| Crystal | Space group | Method | Result |
|---|---|---|---|
| Os$_4$Tc$_4$CN | P$\bar{6}$m2 | r²SCAN | ħω_p (minimum over directions) 5.81 eV; maximum directional plasma frequency ω$_p$,max 6.15 eV; ħω_p,a 6.15 eV; plasma frequency along the b axis 6.15 eV; ω$_p$,c 5.81 eV; rms group velocity of electrons at the Fermi energy 6.25 10⁵ m/s |
| BiCo$_2$Y$_5$ | I4/mcm | GGA-PBEsol | ħω_p (minimum over directions) 2.10 eV; maximum directional plasma frequency ω$_p$,max 2.29 eV; rms group velocity of electrons at the Fermi energy 1.98 10⁵ m/s; ρλ figure of merit 20.9 10⁻¹⁶ Ω m²; minimum ρλ over the transport axes 20.2 10⁻¹⁶ Ω m²; ρ × λ (worst-case axis) 22.3 10⁻¹⁶ Ω m² |
| GaIn$_8$Ag$_3$ | P422 | r²SCAN | ħω_p (minimum over directions) 6.56 eV; maximum directional plasma frequency ω$_p$,max 6.88 eV; ħω_p,a 6.88 eV; plasma frequency along the b axis 6.88 eV; ω$_p$,c 6.56 eV; rms group velocity of electrons at the Fermi energy 10.49 10⁵ m/s |
| Ti$_4$Sc$_7$N$_{12}$ | P$\bar{1}$ | r²SCAN | ħω_p (minimum over directions) 1.88 eV; maximum directional plasma frequency ω$_p$,max 2.91 eV; ħω_p,a 2.89 eV; plasma frequency along the b axis 2.22 eV; ω$_p$,c 2.23 eV; rms group velocity of electrons at the Fermi energy 4.72 10⁵ m/s |
| Ta$_{12}$C$_7$N | P1 | r²SCAN | ħω_p (minimum over directions) 2.76 eV; maximum directional plasma frequency ω$_p$,max 3.68 eV; ħω_p,a 2.77 eV; plasma frequency along the b axis 3.25 eV; ω$_p$,c 3.38 eV; rms group velocity of electrons at the Fermi energy 3.07 10⁵ m/s |
| AlRe$_3$Mo$_{10}$ | P4/mmm | r²SCAN | ħω_p (minimum over directions) 2.73 eV; maximum directional plasma frequency ω$_p$,max 4.80 eV; ħω_p,a 4.80 eV; plasma frequency along the b axis 4.80 eV; ω$_p$,c 2.73 eV; rms group velocity of electrons at the Fermi energy 4.13 10⁵ m/s |
| PtNiLiSb | P4/nmm | GGA-PBEsol | ħω_p (minimum over directions) 4.58 eV; maximum directional plasma frequency ω$_p$,max 6.01 eV; ħω_p,a 4.58 eV; plasma frequency along the b axis 4.58 eV; ω$_p$,c 6.01 eV; rms group velocity of electrons at the Fermi energy 5.06 10⁵ m/s |
| Ga$_6$ON$_5$ | P3m1 | r²SCAN | ħω_p (minimum over directions) 1.03 eV; maximum directional plasma frequency ω$_p$,max 2.49 eV; ħω_p,a 2.49 eV; plasma frequency along the b axis 2.49 eV; ω$_p$,c 1.03 eV; rms group velocity of electrons at the Fermi energy 3.47 10⁵ m/s |
| Cu$_2$YLa$_2$O$_4$Se$_2$ | I4/mmm | r²SCAN | ħω_p (minimum over directions) 0.57 eV; maximum directional plasma frequency ω$_p$,max 2.12 eV; ħω_p,a 2.12 eV; plasma frequency along the b axis 2.12 eV; ω$_p$,c 0.57 eV; rms group velocity of electrons at the Fermi energy 2.25 10⁵ m/s |